DFT results

Crystal  Case  Theory  Remark  Result
Nb at the Σ5 symmetric tilt grain boundary on the (210) plane with [001] tilt axis in fcc Cu  solute on the Cu site 1.1 Å away from the interface plane, boundary area of 0.86 nm² per solute atom  r²SCAN  this method missed its lab check  segregation energy from a substitutional site in bulk Cu (negative if bound) -0.02 eV
Mo at the coincidence interface of Cu(111) with N-terminated WC-type TaN(0001)  one solute atom per 0.66 nm², matched at 4:3 surface cells, rotated by 30°, TaN strained by -0.6% and -0.6%  r²SCAN  not checked against measurements; an idealized interface, with no sites tried inside the TaN; the two sides sheared, so it depends on the coverage  segregation energy from a substitutional site in bulk Cu (negative if bound) (most stable site) -2.17 eV